Computed values

Measurements on GeTe (R3m) find a thermal conductivity of 5.9 W/(m K).
Task: estimate the Boltzmann equation in r²SCAN+rVV10 result for orthorhombic GeTe.
Answer: coherence fraction κC/(κP + κC) at room temperature from r2SCAN BTE calculations 2.00 %, anisotropy factor κ_lat(max)/κ_lat(min) at room temperature from the BTE with the r2SCAN meta-GGA 6.73, lattice contribution to the thermal conductivity along the least conducting axis at room temperature, calculated by solving the BTE with the r²SCAN functional 0.92 W/m-K, r2SCAN Boltzmann-equation mean phonon linewidth relative to frequency at room temperature 1.10 % and BTE-calculated mean phonon thermal conductivity κph at room temperature using the r²SCAN functional 3.19 W/m-K

Task: estimate the linear response in r²SCAN result for HfZrO (space group Pmn21).
Answer: λ 0.26

Q: What does r²SCAN+rVV10 give for ZrPd2 (space group Immm)?
A: The width of the hyperbolic energy window is 0.00 eV, the chroma C* is 6, the color coordinate L* is 68, the CIE a* is 1, the b* is -5 and the lowest of the three principal plasma energies is 3.66 eV.

Task: estimate the HSE06+D3 result for CdInAlTe4 (space group I-4).
Answer: volume per atom 31.9 Å³/atom

Q: What does r²SCAN+rVV10 give for Sb3Te(111) (space group Cmcm) (remark: perhaps lowered by a distortion)?
A: The surface energy is 0.36 J m-2.

Q: What does r²SCAN+rVV10 give for the (0001) surface of BiGeTe3 (space group P-31m)?
A: The surface energy is 0.14 J m-2.

Q: What does r2SCAN give for LaMg6In6(110) (space group Immm)?
A: The surface energy is 0.72 J m-2.

Task: estimate the Boltzmann equation in r²SCAN+rVV10, with In's mass set to 209 result for InGeSe3 (space group P-31m) (temperature: 300, mass of: In, mass: 209.0).
Answer: orientation-averaged phonon thermal conductivity at room temperature from the Boltzmann transport equation using r²SCAN and a modified mass for one element 2.54 W/m-K, largest eigenvalue of κ_lat (r2SCAN, phonon BTE, T = 300 K, one element's mass altered) 3.20 W/m-K, lattice thermal conductivity along the least conductive direction at room temperature (BTE, r2SCAN, one element's atomic mass modified) 1.22 W/m-K, κL,max/κL,min at room temperature (r²SCAN, BTE, mass of one element modified) 2.62, κ_lat (avg., isotopically pure, 300 K, r2SCAN-BTE, mass of one element modified) 2.56 W/m-K and mean fractional linewidth ⟨Γ/ω⟩ at room temperature from the phonon BTE (r2SCAN, one element assigned a different mass) 2.08 %